{"formula": "In3Al2AsSb4", "sg": "Imm2, no. 44", "xc": "DD-RSH-CAM", "computed largest energy gap near the Fermi level [eV]": 0.733, "computed ε(lowest unoccupied) − ε(highest occupied) [eV]": 0.733}